Simulation summary

[DFT-PBEsol] AgSr2LaSe4 [P2/m, monoclinic] (remark: doubtful): mean high-frequency relative permittivity = 7.030, static refractive index n(0) averaged over directions = 2.651
[r2SCAN+D3(BJ)] Ba3Sn2O7 [Cmmm, orthorhombic], biaxial ε∥ = -1%, (001) plane: mean high-frequency relative permittivity = 4.121, static refractive index n(0) averaged over directions = 2.030
[r2SCAN+D3(BJ)] silica [I-4, tetragonal]: mean high-frequency relative permittivity = 2.088, static refractive index n(0) averaged over directions = 1.445, birefringence Δn (ne − no) = 0.002 [measured: SiO2 (amorphous, fused quartz): refractive index = 1.46 (visible); SiO2 (phase not stated): electronic permittivity = 2.3 (from n squared); SiO2 (quartz (amethyst), P3121): size of the birefringence = 0.009 (single crystal)]
[DFT (r2SCAN)] SnPb5SiO8 [Imm2]: mean high-frequency relative permittivity = 4.786, static refractive index n(0) averaged over directions = 2.188
[DFT (r2SCAN)] Na4Be4As3P [Imm2]: mean high-frequency relative permittivity = 6.933, static refractive index n(0) averaged over directions = 2.633
[PBEsol+D3(BJ)-ATM] Rb2Mg2H4ClF [I4/mmm, tetragonal]: mean high-frequency relative permittivity = 3.407, static refractive index n(0) averaged over directions = 1.846, birefringence Δn (ne − no) = -0.076
[DFT (LDA)] ordered Na0.75Li0.25Br [Pm-3m, cubic]: mean high-frequency relative permittivity = 3.172, static refractive index n(0) averaged over directions = 1.781, birefringence Δn (ne − no) = 0.000
[r2SCAN+D3(BJ)-ATM] Sr2HgF6 [Immm]: mean high-frequency relative permittivity = 2.492, static refractive index n(0) averaged over directions = 1.579
[DFT (r2SCAN)] BeCu2Br2Cl2 [Fmm2, orthorhombic]: mean high-frequency relative permittivity = 3.733, static refractive index n(0) averaged over directions = 1.932
[EV93] strontium stannate [Imma, orthorhombic], [010], [100] shear strain component = +2.25%: mean high-frequency relative permittivity = 4.091, static refractive index n(0) averaged over directions = 2.023
[DFT (r2SCAN)] La3CuO6 [P2/m, monoclinic]: mean high-frequency relative permittivity = 5.304, static refractive index n(0) averaged over directions = 2.303
[DFT-PBEsol] Mg2HgZnTe2S2 [Fmm2, orthorhombic] (remark: doubtful): mean high-frequency relative permittivity = 7.267, static refractive index n(0) averaged over directions = 2.696
[DFT-PBEsol] BeHF [I212121]: mean high-frequency relative permittivity = 2.162, static refractive index n(0) averaged over directions = 1.470
[DFT (r2SCAN)] Rb2SeCl4IBr [I4mm, tetragonal], biaxial ε∥ = +2.4%, (110) plane: mean high-frequency relative permittivity = 3.688, static refractive index n(0) averaged over directions = 1.921
[r2SCAN+D4] MgAgCl3 [P-31m]: mean high-frequency relative permittivity = 3.216, static refractive index n(0) averaged over directions = 1.793, birefringence Δn (ne − no) = -0.065
[DFT-PBEsol] Ca3PbS4 [P4/mmm, tetragonal], under 6 GPa pressure (remark: doubtful: two programs disagree under PBEsol): mean high-frequency relative permittivity = 8.897, static refractive index n(0) averaged over directions = 2.983
[EV93] Mg2TeS [Pm]: mean high-frequency relative permittivity = 4.523, static refractive index n(0) averaged over directions = 2.127
[r2SCAN+D3(BJ)] Cs2SeI4 [I4/mmm, tetragonal], biaxial ε∥ = -2.4%, (001) plane: mean high-frequency relative permittivity = 3.976, static refractive index n(0) averaged over directions = 1.994
[DFT (r2SCAN)] BaGaAlSe4 [P4/nbm, tetragonal]: mean high-frequency relative permittivity = 5.073, static refractive index n(0) averaged over directions = 2.252, birefringence Δn (ne − no) = 0.195
[r2SCAN+D3(BJ)-ATM] CdAl2SeTe3 [P1, triclinic]: mean high-frequency relative permittivity = 6.763, static refractive index n(0) averaged over directions = 2.600
[r2SCAN+D4] Mg6TeS5 [Cm, monoclinic]: mean high-frequency relative permittivity = 4.035, static refractive index n(0) averaged over directions = 2.009
[DFT (r2SCAN)] CsHgBrICl [P2_1/m, monoclinic]: mean high-frequency relative permittivity = 3.198, static refractive index n(0) averaged over directions = 1.788
[r2SCAN+D3(BJ)] CsZn2BO3Cl2 [R32, rhombohedral]: mean high-frequency relative permittivity = 2.437, static refractive index n(0) averaged over directions = 1.561, birefringence Δn (ne − no) = 0.001
[DFT-PBEsol] Y2ScInN4 [Cmmm], -2.4% biaxial strain in the (001) plane (remark: doubtful): mean high-frequency relative permittivity = 10.11, static refractive index n(0) averaged over directions = 3.179